Simulation summary

| Compound | Space group | Functional | Result |
|---|---|---|---|
| La₄Cu₂AuGe | Pmm2, no. 25 | PBEsol | average distance from Cu to its 9 nearest neighbors 3.030 Å |
| Y₄CuAg₃Sn₂ | Cm, no. 8 | r2SCAN | average distance from Cu to its 9 nearest neighbors 2.942 Å; average distance from Ag to its 9 nearest neighbors 2.972 Å |